DFT results

We ran HSE06 on VO [Pmmn] and found that its calculated smallest direct band-gap energy E_g,dir is 3.63 eV.